First-principles data

1. AlH<sub>6</sub>Nd [R-3m, no. 166]: r²SCAN (remark: has imaginary modes) softest phonon mode frequency (negative if unstable) -143 1/cm, highest phonon frequency ω<sub>max</sub> 1722 1/cm
2. CaF<sub>5</sub>Pt [C2/c, no. 15]: r²SCAN (remark: has imaginary modes) softest phonon mode frequency (negative if unstable) -22 1/cm, highest phonon frequency ω<sub>max</sub> 660 1/cm, highest zone-centre LO frequency 660 1/cm
3. O<sub>13</sub>P<sub>4</sub>Sb<sub>2</sub> [C2/c, no. 15]: r2SCAN+rVV10 (remark: has imaginary modes) softest phonon mode frequency (negative if unstable) -39 1/cm, highest phonon frequency ω<sub>max</sub> 1302 1/cm, highest zone-centre LO frequency 1298 1/cm
4. GeO<sub>6</sub>Sr<sub>2</sub>Zr [Fm-3m, no. 225]: r²SCAN (remark: has imaginary modes) softest phonon mode frequency (negative if unstable) -87 1/cm, highest phonon frequency ω<sub>max</sub> 840 1/cm
5. Ge<sub>2</sub>MgO<sub>8</sub>Sr<sub>3</sub> [P-3m1, no. 164]: r²SCAN (remark: has imaginary modes) softest phonon mode frequency (negative if unstable) -92 1/cm, highest phonon frequency ω<sub>max</sub> 928 1/cm, highest zone-centre LO frequency 928 1/cm
6. AgBaF<sub>6</sub>Ir [P312, no. 149]: r²SCAN (remark: has imaginary modes) softest phonon mode frequency (negative if unstable) -41 1/cm, highest phonon frequency ω<sub>max</sub> 539 1/cm
7. BaBi2O4 [R-3m]: r2SCAN+rVV10 (remark: has imaginary modes) softest phonon mode frequency (negative if unstable) -118 1/cm, highest phonon frequency ω<sub>max</sub> 691 1/cm, highest zone-centre LO frequency 691 1/cm
8. As<sub>2</sub>S<sub>3</sub> [Pnma, no. 62]: r2SCAN+rVV10 (remark: has imaginary modes) softest phonon mode frequency (negative if unstable) -63 1/cm, highest phonon frequency ω<sub>max</sub> 402 1/cm, highest zone-centre LO frequency 402 1/cm
9. Ag<sub>2</sub>CoF<sub>7</sub>Ga weberite: r2SCAN+U (remark: has imaginary modes) softest phonon mode frequency (negative if unstable) -22 1/cm, highest phonon frequency ω<sub>max</sub> 595 1/cm
10. In<sub>2</sub>O<sub>3</sub> [Pnma, no. 62]: r²SCAN (remark: has imaginary modes) softest phonon mode frequency (negative if unstable) -133 1/cm, highest phonon frequency ω<sub>max</sub> 649 1/cm, highest zone-centre LO frequency 649 1/cm
11. α-MnMoO<sub>4</sub> [C2/m, no. 12]: r2SCAN+U (remark: has imaginary modes) softest phonon mode frequency (negative if unstable) -39 1/cm, highest phonon frequency ω<sub>max</sub> 986 1/cm, highest zone-centre LO frequency 985 1/cm
12. CNNaO [R3m, no. 160]: r²SCAN (remark: has imaginary modes) softest phonon mode frequency (negative if unstable) -24 1/cm, highest phonon frequency ω<sub>max</sub> 2342 1/cm, highest zone-centre LO frequency 2342 1/cm
13. cubic perovskite F<sub>3</sub>KMn: r2SCAN+U (remark: has imaginary modes) softest phonon mode frequency (negative if unstable) -56 1/cm, highest phonon frequency ω<sub>max</sub> 516 1/cm, highest zone-centre LO frequency 500 1/cm
14. Sr2O(SO4) [C2/m]: r²SCAN (remark: has imaginary modes) softest phonon mode frequency (negative if unstable) -41 1/cm, highest phonon frequency ω<sub>max</sub> 1213 1/cm, highest zone-centre LO frequency 1213 1/cm
15. CaFeSi2O6 [C2/c]: r2SCAN+U (remark: has imaginary modes) softest phonon mode frequency (negative if unstable) -191 1/cm, highest phonon frequency ω<sub>max</sub> 1146 1/cm, highest zone-centre LO frequency 1122 1/cm
16. GeN<sub>4</sub>SrY<sub>2</sub> [Cmcm, no. 63]: r²SCAN (remark: has imaginary modes) softest phonon mode frequency (negative if unstable) -12 1/cm, highest phonon frequency ω<sub>max</sub> 832 1/cm, highest zone-centre LO frequency 832 1/cm
17. GaTe<sub>3</sub>Y [Ama2, no. 40]: r2SCAN+rVV10 (remark: has imaginary modes) softest phonon mode frequency (negative if unstable) -10 1/cm, highest phonon frequency ω<sub>max</sub> 234 1/cm, highest zone-centre LO frequency 234 1/cm
18. ordered Sr<sub>0.5</sub>Ca<sub>2.5</sub>Sb<sub>2</sub> [C2/m, no. 12]: r2SCAN+rVV10 (remark: has imaginary modes) softest phonon mode frequency (negative if unstable) -41 1/cm, highest phonon frequency ω<sub>max</sub> 233 1/cm, highest zone-centre LO frequency 233 1/cm
19. AgF<sub>5</sub>Zr [Immm, no. 71]: r²SCAN (remark: has imaginary modes) softest phonon mode frequency (negative if unstable) -18 1/cm, highest phonon frequency ω<sub>max</sub> 655 1/cm, highest zone-centre LO frequency 655 1/cm
20. Sr(IO<sub>3</sub>)<sub>2</sub>·H<sub>2</sub>O [C2/c, no. 15]: r²SCAN (remark: has imaginary modes) softest phonon mode frequency (negative if unstable) -26 1/cm, highest phonon frequency ω<sub>max</sub> 3607 1/cm, highest zone-centre LO frequency 3607 1/cm
21. CNb<sub>4</sub>Zn<sub>2</sub> [Fd-3m, no. 227]: r²SCAN (remark: has imaginary modes) softest phonon mode frequency (negative if unstable) -18 1/cm, highest phonon frequency ω<sub>max</sub> 595 1/cm
22. Ba<sub>3</sub>Lu<sub>2</sub>O<sub>6</sub> [I4/mmm, no. 139]: r²SCAN (remark: has imaginary modes) softest phonon mode frequency (negative if unstable) -32 1/cm, highest phonon frequency ω<sub>max</sub> 670 1/cm, highest zone-centre LO frequency 648 1/cm
23. Bi<sub>4</sub>CaS<sub>7</sub> [Cm, no. 8]: r2SCAN+rVV10 (remark: has imaginary modes) softest phonon mode frequency (negative if unstable) -13 1/cm, highest phonon frequency ω<sub>max</sub> 312 1/cm, highest zone-centre LO frequency 312 1/cm
24. La3Mn2Sb3O14 [R-3m]: r2SCAN+U (remark: has imaginary modes) softest phonon mode frequency (negative if unstable) -78 1/cm, highest phonon frequency ω<sub>max</sub> 754 1/cm
25. N<sub>2</sub>TaTi [P4/mmm, no. 123]: r²SCAN (remark: has imaginary modes) softest phonon mode frequency (negative if unstable) -37 1/cm, highest phonon frequency ω<sub>max</sub> 638 1/cm
26. NaYTiO4 [Pbcm]: r²SCAN (remark: has imaginary modes) softest phonon mode frequency (negative if unstable) -103 1/cm, highest phonon frequency ω<sub>max</sub> 916 1/cm, highest zone-centre LO frequency 916 1/cm
27. Ba<sub>8</sub>O<sub>24</sub>Ti<sub>7</sub>Zr [I4mm, no. 107]: r²SCAN (remark: has imaginary modes) softest phonon mode frequency (negative if unstable) -181 1/cm, highest phonon frequency ω<sub>max</sub> 801 1/cm
28. Sr2TaO3N [Cmcm]: r²SCAN (remark: has imaginary modes) softest phonon mode frequency (negative if unstable) -62 1/cm, highest phonon frequency ω<sub>max</sub> 1022 1/cm, highest zone-centre LO frequency 1022 1/cm
29. AsMn<sub>3</sub>O<sub>8</sub> [P6<sub>3</sub>mc, no. 186]: r2SCAN+U (remark: has imaginary modes) softest phonon mode frequency (negative if unstable) -412 1/cm
30. BiCaF<sub>5</sub> [P2<sub>1</sub>/c, no. 14]: r²SCAN (remark: has imaginary modes) softest phonon mode frequency (negative if unstable) -25 1/cm, highest phonon frequency ω<sub>max</sub> 491 1/cm, highest zone-centre LO frequency 491 1/cm
31. GeMg<sub>2</sub>O<sub>4</sub> [Fddd, no. 70]: r²SCAN (remark: has imaginary modes) softest phonon mode frequency (negative if unstable) -52 1/cm, highest phonon frequency ω<sub>max</sub> 842 1/cm, highest zone-centre LO frequency 834 1/cm
32. Cr<sub>5</sub>InS<sub>8</sub> [C2/m, no. 12]: r²SCAN (remark: has imaginary modes) softest phonon mode frequency (negative if unstable) -45 1/cm, highest phonon frequency ω<sub>max</sub> 389 1/cm, highest zone-centre LO frequency 384 1/cm